Computed values

1. amorphous In-Ga-Zn oxide (In:Ga:Zn = 5:1:6), O atom (bonded to 1 Ga and 3 Zn; 2.60 Å from the defect) at interstitial H (charge -1; as a hydroxyl; nearest metals Zn at 2.5 Å, In at 2.6 Å, In at 2.6 Å, Ga at 2.7 Å and Zn at 2.9 Å): HSE06 on r2SCAN geometries (remark: such values missed their lab check; a learned potential made the glass; it may ionize in a larger cell; metals trap two of the electrons, and in HSE06 such forms are almost never as stable as charge +1) quadrupole coupling C_Q of ¹⁷O -2.80 MHz